DD-PBE0 on HSE06 geometries run on gallium arsenide (GaAs), Vac_As-Mg_Ga pair, charge +1, spin 1/2, about C3v symmetry, nucleus: As with 4 Ga at 2.43 to 2.49 Å, 2.43 Å from the atom with the most spin, mean of 3 alike (remark: this charge is never the stable one; not fully relaxed; the isotropic part lacks core polarization) finished: isotropic part of the ⁷⁵As hyperfine interaction = -1.97 MHz, axial hyperfine interaction parameter b for ⁷⁵As (where A∥ = a + 2b) = 5.77 MHz